Computed values

* monoclinic ordered W₀.₅Mo₀.₅Si₂(100) [No. 12], 15.7-Å-thick slab: GGA-PBE N(E) within ~0.2 eV of E_F 0.316 states/eV per atom
* hexagonal Ta₂NbN₃(101̄0) [No. 189], 9.0-Å-thick slab: GGA-PBE N(E) within ~0.2 eV of E_F 0.495 states/eV per atom